optB88-vdW run on MoN (#194) finished: electronic density of states near the Fermi level (within about 0.2 eV) = 0.390 states/eV per atom
PBE run on Ge2SiC (#25), -2% uniaxial strain along [010] (remark: without LO-TO splitting) finished: maximum zone-center phonon frequency (no LO-TO splitting) = 732 cm^-1